Simulation summary

| crystal | space group | system | theory | remark | result |
|---|---|---|---|---|---|
| (2×1)-reconstructed Si$_{0.5}$Ge$_{0.5}$(100) with each dimer atom capped by one H | - | reaction Ge2H6 → GeH2(GeH3)* + H* (opening one of the surface's Si-Ge bonds), in-plane cell area 1.22 nm², pressure of the gas 10 Pa | transition-state theory on rev-vdW-DF2//r²SCAN+rVV10 | this method missed its lab check on sticking probabilities; one random arrangement of the alloy; with estimated vibrations | log10 of the net rate per site in s⁻¹ at 150 °C, for this reaction in the absence of competing ones -17.2; log10 of the net rate per site in s⁻¹ at 250 °C, for this reaction in the absence of competing ones -13.7; log10 of the net rate per site in s⁻¹ at 350 °C, for this reaction in the absence of competing ones -11.4; log10 of the net rate per site in s⁻¹ at 450 °C, for this reaction in the absence of competing ones -9.7 |
| α-Al2O3 | R-3c | P on Al's site, net spin 1 μB at charge -1 and 0 μB at charge -2 | DD-r²SCAN | - | mass-weighted lattice relaxation ΔQ between the -1 and -2 charge states 3.75 amu^½ Å; largest single-atom relaxation between charge states -1 and -2 0.53 Å |